Relaxed structures from a DFT study of S on Zn's site at the Zn core of the 30° Shockley partial in ZnS (F-43m)

They can include metastable forms and reference structures, such as a clean host or a free molecule. Learned potentials proposed many of the starting structures, and made any amorphous part.

The defect in the perfect supercell (S289Zn287, charge +2), relaxed in r2SCAN with forces of up to 0.13 eV/Å left:
576
Lattice="19.8046 -18.672 0 19.8046 18.672 0 0 0 15.2456" pbc="T T T"
S 19.802 -16.336 -0.001
Zn 22.005 -15.56 0
S 15.398 -13.229 -0.001
S 21.997 -13.227 -0.001
Zn 24.194 -12.457 0.002
Zn 17.599 -12.445 0.001
S 11.002 -10.116 0
S 17.596 -10.114 0
S 24.189 -10.12 0
Zn 26.379 -9.354 0.01
Zn 13.2 -9.333 0
Zn 19.792 -9.336 0
S 13.2 -7.001 -0.001
S 19.793 -7.003 -0.001
Zn 8.807 -6.223 0
Zn 15.398 -6.221 -0.001
Zn 21.985 -6.224 0
Zn 28.561 -6.238 0.032
S 8.804 -3.889 0
S 15.401 -3.887 -0.001
S 35.241 -3.898 0.019
Zn 4.417 -3.11 0.001
Zn 11.005 -3.111 -0.001
S 4.404 -0.777 0
S 11.003 -0.774 0
S 17.603 -0.775 0
S 37.413 -0.776 0
Zn 0.016 0.009 0.001
Zn 6.607 -0.001 0
Zn 13.203 -0.002 0
Zn 19.802 -0.001 -0.001
Zn 33.023 0.005 0.015
S 6.601 2.335 0
S 13.204 2.338 0.001
S 19.807 2.334 0.003
Zn 8.801 3.104 0.001
Zn 15.407 3.101 0.004
Zn 22.006 3.11 0.001
Zn 35.21 3.118 0.003
S 8.8 5.447 0.001
S 15.411 5.446 0.012
S 22.01 5.444 0.005
S 28.609 5.439 -0.001
Zn 10.998 6.206 0.006
Zn 17.618 6.213 0.01
Zn 24.211 6.223 0.002
Zn 30.807 6.226 -0.001
S 11.005 8.56 0.002
S 17.615 8.556 0.017
S 24.211 8.556 0.004
Zn 13.21 9.283 0.043
Zn 19.827 9.329 0.011
Zn 26.413 9.336 0.002
S 19.825 11.666 0.013
S 26.41 11.668 0.001
Zn 22.033 12.449 0.006
S 22.016 14.781 0.002
Zn 17.66 15.575 0.012
Zn 30.721 -3.109 0.142
Zn 15.514 12.446 0.063
S 13.353 11.611 0.171
Zn 18.708 -15.553 1.907
S 18.699 -13.225 1.905
S 25.302 -13.227 1.905
Zn 14.302 -12.443 1.906
Zn 20.898 -12.447 1.907
S 14.299 -10.114 1.905
S 20.895 -10.114 1.905
S 27.503 -10.117 1.905
Zn 9.904 -9.334 1.905
Zn 16.497 -9.332 1.906
Zn 23.089 -9.34 1.909
S 9.903 -7.002 1.906
S 16.497 -7 1.905
S 23.095 -7.005 1.902
S 29.714 -7.008 1.899
Zn 12.102 -6.221 1.905
Zn 18.693 -6.221 1.905
Zn 25.282 -6.227 1.913
S 5.507 -3.891 1.907
S 12.102 -3.887 1.905
S 18.7 -3.887 1.904
S 25.3 -3.895 1.897
S 31.936 -3.912 1.907
Zn 7.709 -3.112 1.906
Zn 14.301 -3.11 1.904
Zn 20.895 -3.11 1.903
Zn 27.481 -3.109 1.911
Zn 34.136 -3.093 1.922
S 1.105 -0.776 1.905
S 7.703 -0.777 1.906
S 14.303 -0.774 1.905
S 20.904 -0.778 1.905
S 27.513 -0.785 1.892
S 34.119 -0.778 1.908
Zn 3.31 0.003 1.906
Zn 9.904 -0.003 1.906
Zn 16.503 -0.002 1.906
Zn 23.099 0.001 1.903
Zn 29.708 -0.006 1.895
Zn 36.327 0.013 1.911
S 3.299 2.335 1.905
S 9.902 2.335 1.906
S 16.506 2.336 1.91
S 23.108 2.332 1.906
S 29.715 2.317 1.893
S 36.309 2.336 1.905
Zn 5.5 3.109 1.906
Zn 12.102 3.102 1.908
Zn 18.708 3.107 1.91
Zn 25.304 3.114 1.904
Zn 31.91 3.116 1.904
S 12.104 5.446 1.909
S 18.71 5.445 1.916
S 25.309 5.444 1.907
S 31.907 5.441 1.903
Zn 7.694 6.213 1.909
Zn 14.308 6.196 1.922
Zn 20.914 6.219 1.912
Zn 27.509 6.224 1.905
S 14.321 8.544 1.94
S 20.913 8.555 1.917
S 27.509 8.555 1.907
Zn 9.892 9.319 1.915
Zn 16.529 9.319 1.931
Zn 23.118 9.334 1.911
S 23.116 11.667 1.912
Zn 18.761 12.45 1.931
Zn 25.319 12.448 1.909
S 18.725 14.781 1.914
Zn 20.932 15.567 1.91
Zn 31.906 -6.243 1.961
S 16.561 11.657 1.959
S 19.804 -16.337 3.811
Zn 22.007 -15.558 3.811
S 15.402 -13.224 3.811
S 22.001 -13.226 3.811
Zn 24.199 -12.452 3.811
Zn 17.601 -12.442 3.811
S 11.002 -10.115 3.81
S 17.598 -10.112 3.811
S 24.2 -10.116 3.81
Zn 13.201 -9.331 3.811
Zn 19.795 -9.334 3.811
Zn 26.393 -9.344 3.811
S 13.2 -7 3.811
S 19.797 -7 3.809
S 26.405 -7.006 3.805
Zn 8.807 -6.224 3.812
Zn 15.397 -6.22 3.81
Zn 21.99 -6.223 3.808
Zn 28.595 -6.229 3.807
S 8.805 -3.89 3.811
S 15.401 -3.886 3.81
S 22.001 -3.89 3.806
S 28.612 -3.896 3.797
S 35.223 -3.896 3.811
Zn 4.416 -3.11 3.813
Zn 11.005 -3.112 3.811
Zn 17.598 -3.109 3.81
Zn 24.192 -3.109 3.805
Zn 30.801 -3.107 3.811
S 4.404 -0.778 3.811
S 11.003 -0.776 3.811
S 17.603 -0.773 3.813
S 24.209 -0.78 3.804
S 30.816 -0.784 3.797
S 37.416 -0.778 3.811
Zn 0.013 0.006 3.812
Zn 6.606 -0.001 3.811
Zn 13.203 -0.003 3.812
Zn 19.802 0 3.811
Zn 26.402 0.003 3.801
Zn 33.013 0.014 3.813
S 6.6 2.334 3.811
S 13.204 2.336 3.813
S 19.807 2.335 3.815
S 26.412 2.33 3.805
S 33.011 2.335 3.808
Zn 8.8 3.105 3.812
Zn 15.405 3.102 3.818
Zn 22.007 3.11 3.812
Zn 28.609 3.111 3.8
Zn 35.212 3.122 3.812
S 8.8 5.445 3.812
S 15.409 5.445 3.827
S 22.01 5.444 3.817
S 28.611 5.439 3.807
Zn 10.997 6.21 3.815
Zn 17.614 6.212 3.824
Zn 24.212 6.222 3.814
Zn 30.808 6.228 3.809
S 11.004 8.554 3.813
S 17.616 8.551 3.835
S 24.211 8.555 3.817
Zn 13.204 9.314 3.839
Zn 19.823 9.328 3.825
Zn 26.413 9.334 3.813
S 13.222 11.656 3.846
S 19.828 11.663 3.835
S 26.411 11.667 3.814
Zn 15.427 12.445 3.837
Zn 22.032 12.448 3.822
S 22.017 14.781 3.814
Zn 17.627 15.567 3.815
Zn 18.709 -15.553 5.716
S 18.701 -13.224 5.716
S 25.301 -13.227 5.716
Zn 14.303 -12.439 5.715
Zn 20.9 -12.446 5.716
S 14.3 -10.111 5.716
S 20.898 -10.113 5.715
S 27.501 -10.117 5.716
Zn 9.905 -9.334 5.717
Zn 16.498 -9.33 5.716
Zn 23.093 -9.338 5.714
S 9.904 -7.002 5.718
S 16.497 -6.998 5.715
S 23.097 -7.003 5.711
S 29.708 -7.007 5.711
Zn 12.103 -6.221 5.717
Zn 18.693 -6.22 5.713
Zn 25.287 -6.225 5.703
Zn 31.898 -6.226 5.725
S 5.508 -3.892 5.718
S 12.103 -3.887 5.717
S 18.7 -3.887 5.714
S 25.303 -3.892 5.707
S 31.921 -3.896 5.699
Zn 7.71 -3.112 5.717
Zn 14.302 -3.109 5.716
Zn 20.895 -3.109 5.711
Zn 27.49 -3.106 5.697
Zn 34.121 -3.098 5.704
S 1.105 -0.778 5.716
S 7.703 -0.777 5.717
S 14.303 -0.773 5.718
S 20.907 -0.777 5.715
S 27.511 -0.78 5.706
S 34.115 -0.776 5.712
Zn 3.309 0.001 5.716
Zn 9.904 -0.003 5.717
Zn 16.503 0.001 5.719
Zn 23.103 0.001 5.71
Zn 29.7 0.015 5.696
Zn 36.321 0.012 5.713
S 3.3 2.334 5.716
S 9.902 2.335 5.717
S 16.505 2.34 5.725
S 23.111 2.332 5.716
S 29.711 2.336 5.708
S 36.31 2.337 5.715
Zn 5.5 3.109 5.716
Zn 12.102 3.104 5.718
Zn 18.708 3.107 5.722
Zn 25.309 3.112 5.712
Zn 31.91 3.124 5.712
S 12.103 5.446 5.719
S 18.71 5.445 5.73
S 25.312 5.442 5.717
S 31.908 5.449 5.715
Zn 7.693 6.215 5.715
Zn 14.303 6.212 5.728
Zn 20.914 6.217 5.724
Zn 27.512 6.222 5.715
S 14.308 8.557 5.744
S 20.912 8.553 5.73
S 27.511 8.553 5.718
Zn 9.888 9.324 5.71
Zn 16.515 9.327 5.734
Zn 23.117 9.332 5.723
S 16.513 11.665 5.742
S 23.116 11.665 5.727
Zn 18.724 12.448 5.727
Zn 25.319 12.447 5.721
S 18.716 14.779 5.716
Zn 20.924 15.564 5.716
S 19.804 -16.336 7.622
Zn 22.007 -15.558 7.621
S 15.402 -13.221 7.621
S 22 -13.226 7.622
Zn 24.197 -12.453 7.62
Zn 17.602 -12.441 7.621
S 11.003 -10.114 7.623
S 17.597 -10.111 7.621
S 24.196 -10.116 7.621
Zn 13.202 -9.331 7.622
Zn 19.794 -9.334 7.62
Zn 26.388 -9.344 7.615
S 13.201 -6.999 7.622
S 19.792 -7.001 7.618
S 26.39 -7.006 7.612
Zn 8.809 -6.223 7.624
Zn 15.399 -6.22 7.621
Zn 21.983 -6.223 7.61
Zn 28.569 -6.22 7.584
S 8.805 -3.889 7.623
S 15.402 -3.885 7.622
S 21.999 -3.89 7.616
S 28.603 -3.889 7.606
S 35.224 -3.886 7.609
Zn 4.415 -3.112 7.622
Zn 11.005 -3.11 7.623
Zn 17.6 -3.11 7.621
Zn 24.188 -3.107 7.607
Zn 30.78 -3.074 7.551
S 4.403 -0.779 7.622
S 11.004 -0.774 7.623
S 17.605 -0.774 7.623
S 24.208 -0.778 7.616
S 30.81 -0.762 7.607
S 37.416 -0.775 7.619
Zn 0.014 0.008 7.62
Zn 6.606 -0.002 7.622
Zn 13.204 0 7.624
Zn 19.804 -0.002 7.621
Zn 26.4 0.007 7.608
Zn 33.013 0.022 7.604
S 6.6 2.334 7.622
S 13.204 2.341 7.625
S 19.81 2.333 7.626
S 26.411 2.333 7.619
S 33.011 2.341 7.618
Zn 8.799 3.104 7.622
Zn 15.404 3.112 7.63
Zn 22.01 3.108 7.622
Zn 28.608 3.116 7.616
Zn 35.213 3.125 7.618
S 8.798 5.445 7.623
S 22.013 5.442 7.628
S 28.611 5.442 7.623
S 15.404 5.46 7.64
Zn 10.995 6.206 7.62
Zn 17.613 6.216 7.634
Zn 24.214 6.221 7.624
Zn 30.809 6.229 7.622
S 10.996 8.554 7.619
S 17.606 8.559 7.644
S 24.213 8.553 7.627
Zn 13.185 9.32 7.628
Zn 19.819 9.328 7.633
Zn 26.416 9.334 7.624
S 19.809 11.664 7.634
S 26.413 11.667 7.626
Zn 22.021 12.446 7.628
Zn 15.418 12.463 7.627
S 22.015 14.779 7.62
Zn 17.632 15.573 7.613
S 13.209 11.668 7.65
Zn 31.785 -6.138 9.386
Zn 18.709 -15.551 9.525
S 18.699 -13.223 9.527
S 25.299 -13.227 9.528
Zn 14.303 -12.441 9.527
Zn 20.898 -12.447 9.526
S 14.3 -10.112 9.528
S 20.893 -10.115 9.527
S 27.494 -10.116 9.527
Zn 9.906 -9.334 9.529
Zn 16.498 -9.332 9.527
Zn 23.087 -9.341 9.523
S 9.904 -7.002 9.53
S 16.497 -6.999 9.527
S 23.077 -7.007 9.518
S 29.673 -7.007 9.513
Zn 12.103 -6.22 9.528
Zn 18.694 -6.222 9.525
Zn 25.258 -6.223 9.498
S 5.507 -3.891 9.529
S 12.103 -3.886 9.528
S 18.701 -3.888 9.526
S 25.291 -3.892 9.516
S 31.921 -3.851 9.469
Zn 7.709 -3.111 9.528
Zn 14.302 -3.109 9.528
Zn 20.896 -3.112 9.523
Zn 27.467 -3.098 9.488
Zn 34.14 -3.07 9.482
S 1.104 -0.777 9.527
S 7.704 -0.776 9.528
S 14.304 -0.772 9.529
S 20.906 -0.779 9.527
S 27.507 -0.777 9.521
S 34.117 -0.762 9.516
Zn 3.31 0.002 9.527
Zn 9.905 -0.001 9.528
Zn 16.504 0 9.529
Zn 23.101 0 9.522
Zn 29.696 0.014 9.508
Zn 36.329 0.021 9.518
S 3.299 2.334 9.528
S 9.904 2.339 9.528
S 16.507 2.34 9.532
S 23.11 2.331 9.528
S 29.712 2.332 9.528
S 36.309 2.342 9.525
Zn 5.5 3.107 9.527
Zn 12.104 3.107 9.529
Zn 18.71 3.106 9.531
Zn 25.307 3.114 9.524
Zn 31.911 3.121 9.524
S 18.712 5.444 9.536
S 25.311 5.443 9.53
S 31.908 5.445 9.529
S 12.103 5.457 9.531
Zn 7.69 6.212 9.524
Zn 14.303 6.221 9.541
Zn 20.917 6.217 9.533
Zn 27.511 6.224 9.528
S 20.915 8.553 9.536
S 27.511 8.555 9.53
Zn 9.877 9.315 9.502
Zn 23.12 9.332 9.532
S 16.496 11.669 9.546
S 23.113 11.666 9.532
Zn 18.734 12.449 9.535
Zn 25.318 12.447 9.53
S 18.722 14.78 9.518
Zn 20.935 15.565 9.524
S 14.295 8.6 9.56
Zn 16.529 9.322 9.551
Zn 30.699 -3.068 11.246
S 19.803 -16.332 11.433
Zn 22.007 -15.559 11.433
S 15.399 -13.226 11.434
S 21.996 -13.227 11.433
Zn 24.193 -12.457 11.432
Zn 17.599 -12.444 11.433
S 11.003 -10.116 11.435
S 17.595 -10.114 11.433
S 24.186 -10.121 11.432
Zn 26.375 -9.352 11.427
Zn 13.201 -9.332 11.434
Zn 19.792 -9.336 11.432
S 13.201 -7 11.434
S 19.792 -7.003 11.432
S 26.34 -7.015 11.412
Zn 8.808 -6.222 11.435
Zn 15.399 -6.22 11.433
Zn 21.984 -6.225 11.43
Zn 28.501 -6.223 11.368
S 8.805 -3.888 11.434
S 15.402 -3.886 11.433
S 21.998 -3.892 11.43
S 28.573 -3.896 11.415
S 35.254 -3.853 11.396
Zn 4.416 -3.111 11.434
Zn 11.005 -3.11 11.434
Zn 17.599 -3.11 11.432
Zn 24.186 -3.11 11.425
S 4.403 -0.778 11.434
S 11.004 -0.773 11.434
S 17.604 -0.775 11.434
S 24.204 -0.781 11.43
S 30.814 -0.788 11.434
S 37.417 -0.762 11.431
Zn 0.022 0.014 11.433
Zn 6.606 -0.002 11.434
Zn 13.204 0 11.434
Zn 19.803 -0.002 11.433
Zn 26.391 0.008 11.422
Zn 33.02 0.012 11.414
S 6.6 2.335 11.434
S 13.205 2.342 11.435
S 19.809 2.333 11.437
S 26.408 2.333 11.432
S 33.008 2.328 11.433
Zn 8.8 3.102 11.434
Zn 15.406 3.108 11.436
Zn 22.008 3.109 11.434
Zn 28.604 3.115 11.432
Zn 35.211 3.121 11.43
S 8.794 5.446 11.434
S 22.012 5.443 11.439
S 28.61 5.441 11.435
S 15.408 5.456 11.441
Zn 10.99 6.193 11.436
Zn 17.619 6.208 11.442
Zn 24.213 6.222 11.436
Zn 30.808 6.227 11.434
S 10.972 8.562 11.434
S 17.62 8.553 11.447
S 24.212 8.555 11.438
Zn 19.832 9.329 11.442
Zn 26.414 9.335 11.435
S 19.815 11.666 11.439
S 26.411 11.668 11.435
Zn 22.028 12.448 11.436
S 22.013 14.781 11.434
Zn 17.688 15.597 11.422
Zn 13.177 9.149 11.49
S 13.175 11.842 11.482
Zn 15.602 12.534 11.472
S 31.993 -6.089 13.185
S 31.977 -3.981 13.207
Zn 18.706 -15.556 13.34
S 18.695 -13.227 13.339
S 25.296 -13.228 13.34
Zn 14.301 -12.444 13.34
Zn 20.895 -12.45 13.34
S 14.299 -10.115 13.34
S 20.891 -10.117 13.339
S 27.479 -10.123 13.341
Zn 9.904 -9.334 13.34
Zn 16.497 -9.333 13.339
Zn 23.085 -9.342 13.339
S 29.501 -7.053 13.294
S 9.903 -7.002 13.34
S 16.497 -7.001 13.339
S 23.085 -7.007 13.338
Zn 12.102 -6.221 13.339
Zn 18.693 -6.222 13.339
Zn 25.269 -6.228 13.337
S 5.507 -3.89 13.34
S 12.103 -3.887 13.339
S 18.7 -3.889 13.338
S 25.295 -3.896 13.333
Zn 7.709 -3.111 13.34
Zn 14.302 -3.11 13.339
Zn 20.895 -3.111 13.337
Zn 27.468 -3.095 13.327
Zn 34.323 -3.07 13.339
S 1.104 -0.776 13.34
S 7.704 -0.776 13.34
S 14.304 -0.773 13.339
S 20.904 -0.779 13.339
S 27.499 -0.779 13.332
S 34.102 -0.79 13.335
Zn 3.311 0.002 13.34
Zn 9.904 -0.001 13.34
Zn 16.503 -0.001 13.339
Zn 23.098 0.001 13.336
Zn 29.684 0.004 13.333
Zn 36.33 0.014 13.341
S 3.298 2.334 13.34
S 9.903 2.338 13.34
S 16.506 2.339 13.341
S 23.108 2.332 13.34
S 29.711 2.321 13.337
S 36.302 2.332 13.339
Zn 5.5 3.105 13.34
Zn 12.103 3.104 13.342
Zn 18.709 3.106 13.343
Zn 25.304 3.114 13.338
Zn 31.908 3.116 13.338
S 18.711 5.444 13.348
S 25.309 5.444 13.342
S 31.907 5.44 13.34
S 12.105 5.453 13.342
Zn 7.689 6.201 13.344
Zn 20.916 6.218 13.345
Zn 27.509 6.225 13.34
S 20.914 8.555 13.349
S 27.509 8.555 13.341
Zn 23.12 9.334 13.344
S 23.114 11.668 13.342
Zn 25.319 12.448 13.341
S 18.72 14.784 13.34
Zn 20.936 15.567 13.342
Zn 14.312 6.193 13.355
S 14.324 8.562 13.374
Zn 9.87 9.284 13.356
Zn 16.546 9.316 13.352
S 16.537 11.665 13.369
Zn 18.764 12.453 13.354
S 26.38 -7.015 15.242
S 21.999 -3.892 15.242
S 28.587 -3.909 15.225
Zn 17.598 -3.11 15.244
Zn 24.188 -3.11 15.241
S 24.203 -0.781 15.242
S 30.827 -0.821 15.211
Zn 26.392 0.006 15.244
S 26.408 2.331 15.243
S 33.008 2.322 15.242
Zn 28.604 3.113 15.242
